Calculated properties

KCs3Te2 (P-4m2) by GGA-PBEsol => static dielectric constant κ 6.6
Pt2Hf3SSe9 (P3m1), -0.5% uniaxial strain along [1-100] by r²SCAN+rVV10 => energy relative to the unstrained structure 0.238 meV atom⁻¹, uniaxial stress (+ tensile, − compressive) -0.627 GPa
BaMg2O3 (Immm) by DD-r²SCANH => calculated electronic band gap 5.88 eV
In2TlKCl4 (P2/m) by evGW0@r²SCAN => calculated electronic band gap 3.57 eV
SrNa2GeI6 (R3) by r²SCAN => E_f -1.38 eV atom⁻¹
La4Ga4SeS (C2/m) by GGA-PBEsol => E_f -1.31 eV atom⁻¹
Ru3TaGe2 (P4/mmm) by GGA-PBEsol => lattice parameter a 2.992 Å, c-axis lattice parameter 9.453 Å, mass density 12.35 g cm⁻³, ⟨dNN⟩ 2.601 Å, shortest Ge nearest-neighbour distance 2.562 Å, longest Ge–X distance (X = first-shell neighbor) 2.608 Å
W2NbHfC4 (Pmm2) by rev-vdW-DF2 => E_f -0.37 eV atom⁻¹
NbAg2LiSe3S (Cm) by HSE => Se–neighbour distance averaged over the 4 closest atoms 2.588 Å, S–neighbour distance averaged over the 4 closest atoms 2.466 Å
SnAg5 (P-62m) by r²SCAN+rVV10 => E_f 0.00 eV atom⁻¹
HfSr2Te4 (Pbam) by GGA-PBEsol (remark: doubtful: the gap is so narrow that the bands may be inverted) => harmonic mean of the directional hole effective masses 0.311 m₀
Mg2Si3 (Pnnm) by HSE => calculated electronic band gap 0.00 eV
Zn5Se4Te (R3m) by r²SCAN => cell volume per atom 23.9 Å³/atom
wurtzite BeTe by PBEsol+D3(BJ) => calculated electronic band gap 2.84 eV [expt.: BeTe (zinc blende, F-43m): band gap = 2.8 eV (300 K, indirect, optical reflection)]
AlLaCN2O2 (P3m1) by SevenNet-l3i5 (machine-learned potential) => lowest zone-centre optic mode frequency (negative when imaginary) -220.5 cm⁻¹
HfCuLiBr6 (R3) by r²SCAN+D3(BJ) => cell volume per atom 26.8 Å³/atom
stannite CdCu2SiTe4 (I-42m), -3% uniaxial strain along [100] by r²SCAN => lowest zone-centre optic mode frequency (negative when imaginary) 43.55 cm⁻¹
Ba2Ca2IBr7 (Cm), on the lattice of Sr2Ca2IBr7 by DD-r²SCANH => calculated Eg^dir 6.271 eV
Y2SnSe (R-3m) by GGA-PBEsol => E_f -1.31 eV atom⁻¹
AlGa3P2AsSb (Pmm2) by PBEsol+D3(BJ)-ATM+SOC => Γ-point frequency of the computational cell's topmost phonon branch 411.6 cm⁻¹, energy of mixing ΔE_mix (reference states: Ga4P2AsSb and Al4P2AsSb, both in space group Pmm2) -5.971 meV atom⁻¹
Ga4NP2Sb (P3m1) by HISS => Debye temperature from elastic constants 360.0 K
Cd3Mg3S5Se (P3m1) by r²SCAN => E_f -1.21 eV atom⁻¹
ZnMg3Se4 (P-43m), at 10 GPa by r²SCAN => cell volume per atom 22.0 Å³/atom
YK3I6 (R-3) by LAK => E_f -1.80 eV atom⁻¹